Computed values

According to PBEsol, platinum diffusion along the Σ5 (310)[001] symmetric tilt grain boundary in fcc copper (remark: the same calculation in r2SCAN missed its lab check) has an excess energy of Pt on a substitutional site over the most favorable Pt configuration there of 0.00 eV, an energy of the Pt_Cu–v_Cu pair above the most favourable Pt configuration there of 0.76 eV and a relative stability of the Pt interstitial/interstitialcy (energy above the lowest-energy Pt state there) of 0.31 eV.